Simulation summary

hydroxylated α-cristobalite SiO$_{2}$(101) with 4.9 single silanols per nm², reaction O-SiMe2(NMe2)* + H2O2 → O-SiMe(NMe2)(OMe)* + H2O (oxidant's insertion; following O-H* + SiMe2(NMe2)2 → O-SiMe2(NMe2)* + HNMe2; the grafted Si is bonded to one O of the surface), 1.63 nm² slab cell | r²SCAN+rVV10 (remark: a structure isn't fully relaxed) | Bader charge of reacting Si (TS): 3.10 e | Bader charge of reacting C (TS): -0.34 e | Bader charge of reacting H (TS): 0.62 e